{"compound": "C4H14F4N2Si", "space_group": "P21/c", "method": "r2SCAN+rVV10 shifted to the HSE06 gap", "onset of direct absorption at 1 per μm [eV]": 8.98, "calculated onset above band gap [eV]": 0.03, "onset of direct absorption at 10 per μm [eV]": 9.94, "direct absorption at 589 nm [per μm]": 0.00, "efficiency of an ideal solar cell 0.5 μm thick by direct absorption [%]": 0.0}
{"compound": "SrZnV(PO4)2", "space_group": "P-1", "method": "r2SCAN+U shifted to the HSE06 gap", "onset of direct absorption at 1 per μm [eV]": 4.90, "calculated onset above band gap [eV]": 1.59, "onset of direct absorption at 10 per μm [eV]": 5.75, "direct absorption at 589 nm [per μm]": 0.00, "efficiency of an ideal solar cell 0.5 μm thick by direct absorption [%]": 0.1}
{"compound": "Cs2(OH)At", "space_group": "P21/m", "method": "r2SCAN shifted to the HSE06 gap with spin–orbit coupling", "onset of direct absorption at 1 per μm [eV]": 3.48, "calculated onset above band gap [eV]": 0.11, "onset of direct absorption at 10 per μm [eV]": 4.50, "direct absorption at 589 nm [per μm]": 0.00, "efficiency of an ideal solar cell 0.5 μm thick by direct absorption [%]": 1.3}
{"compound": "Bi3GaO6", "space_group": "P21/c", "method": "r2SCAN shifted to the HSE06 gap", "onset of direct absorption at 1 per μm [eV]": 3.21, "calculated onset above band gap [eV]": 0.07, "onset of direct absorption at 10 per μm [eV]": 3.52, "direct absorption at 589 nm [per μm]": 0.00, "efficiency of an ideal solar cell 0.5 μm thick by direct absorption [%]": 2.7}